DFT results

Formula; Functional; Remark; Result
melt-quenched amorphous Zn-Ge-W-In-O (cation ratio Zn:Ge:W:In = 50:24:20:6); r2SCAN+rVV10; a learned potential made the glass; "density 5.647 g/cm³; Young's modulus 62.4 GPa; mean coordination of the cations 4.53; mean bond length 1.918 Å; formation energy -1.84 eV/atom"
melt-quenched amorphous B30.2Si12.9O28.4N28.4; r2SCAN+rVV10; a learned potential made the glass; "density 2.196 g/cm³; Young's modulus 91.2 GPa; mean coordination of the cations 3.26; mean bond length 1.518 Å; formation energy -1.73 eV/atom"
melt-quenched amorphous Zn-Ge-W-Al-O (cation ratio Zn:Ge:W:Al = 56:28:11:5); r2SCAN+rVV10; a learned potential made the glass; "density 5.331 g/cm³; Young's modulus 80.6 GPa; mean coordination of the cations 4.48; mean bond length 1.906 Å; formation energy -1.85 eV/atom"
melt-quenched amorphous Ge2As3Te4Se; r2SCAN+rVV10; a learned potential made the glass; "density 5.133 g/cm³; Young's modulus 21.4 GPa; mean coordination 2.72; mean bond length 2.572 Å; formation energy 0.0436 eV/atom"
melt-quenched amorphous gallium-germanium-arsenic-sulfur (7 at.% Ga, 9 at.% Ge, 22 at.% As and 62 at.% S); a learned potential; -; "density 2.899 g/cm³; number density 36.54 atoms/nm³; mean coordination 2.569"
amorphous Co69B21Fe10; r2SCAN; a learned potential made the glass; "density 8.224 g/cm³; mean coordination 12.2; mean bond length 2.404 Å; formation energy 0.0180 eV/atom"
melt-quenched amorphous Al/B-doped SiO2 (16 cation % Al and 6 cation % B); r2SCAN+rVV10; a learned potential made the glass; "density 2.239 g/cm³; Young's modulus 65.8 GPa; mean coordination of the cations 3.95; mean bond length 1.628 Å; formation energy -2.96 eV/atom"
melt-quenched amorphous La20.1Si17.3Ta2.8O35.9N23.9; a learned potential; -; "density 5.282 g/cm³; number density 67.74 atoms/nm³; mean coordination of the cations 5.616"
melt-quenched amorphous gallium-germanium-antimony-sulfur (10 at.% Ga, 11.5 at.% Ge, 24 at.% Sb and 54.5 at.% S); a learned potential; -; "density 3.943 g/cm³; number density 38.29 atoms/nm³; mean coordination 2.799"
amorphous nickel-tungsten-iridium-phosphorus (38 at.% Ni, 38 at.% W, 12 at.% Ir and 12 at.% P); r2SCAN; a learned potential made the glass; "density 14.83 g/cm³; mean coordination 12.0; mean bond length 2.642 Å; formation energy -0.0234 eV/atom"
amorphous iron-boron (65 at.% Fe and 35 at.% B); r2SCAN; a learned potential made the glass; "density 7.034 g/cm³; mean coordination 11.8; mean bond length 2.376 Å; formation energy -0.0443 eV/atom"
amorphous iron-aluminum-cobalt-boron (45 at.% Fe, 20 at.% Al, 20 at.% Co and 15 at.% B); r2SCAN; a learned potential made the glass; "density 6.542 g/cm³; mean coordination 12.3; mean bond length 2.517 Å; formation energy -0.0608 eV/atom"
amorphous Si38Al37Y25 oxynitride with 50% N; r2SCAN+rVV10; a learned potential made the glass; "density 3.691 g/cm³; Young's modulus 157 GPa; mean coordination of the cations 4.65; mean bond length 1.984 Å; formation energy -2.30 eV/atom"
melt-quenched amorphous Si-B-P-O (cation ratio Si:B:P = 50:38:12); r2SCAN+rVV10; a learned potential made the glass; "density 2.147 g/cm³; Young's modulus 48.5 GPa; mean coordination of the cations 3.67; mean bond length 1.528 Å; formation energy -2.72 eV/atom"
melt-quenched amorphous Zn-W-Ga-O (cation ratio Zn:W:Ga = 62:20:18); r2SCAN+rVV10; a learned potential made the glass; "density 5.871 g/cm³; Young's modulus 73.6 GPa; mean coordination of the cations 4.50; mean bond length 1.934 Å; formation energy -1.87 eV/atom"
melt-quenched amorphous Si20.8Al13.4Ca5.1O48.6N12.1; r2SCAN+rVV10; a learned potential made the glass; "density 2.763 g/cm³; Young's modulus 110 GPa; mean coordination of the cations 4.37; mean bond length 1.848 Å; formation energy -2.69 eV/atom"